DFT results

Q: What does HSE06 ΔSCF on r2SCAN+rVV10 geometries give for a Hf atom (in Br2HHfO; bonded to O and 2 Br, and to 3 O of the surface) of the adsorbed product of the step O-HfBr3* + H2O → O-HfBr2(OH)* + HBr (earlier: HfBr4 binds at O-H and loses Br as HBr) on hydroxylated monoclinic HfO$_2$ ($\bar{1}$11) facet with 2.3 terminal OH and 2.3 μ-OH groups per nm² (coverage = 0.76/nm2) (remark: not checked against measurements; the product may have lower forms; less sure for a transition metal in a compound)?
A: The core-level Hf 4f7/2 binding-energy shift (relative to Hf bonded to 4 Br in gaseous HfBr4) is -2.07 eV.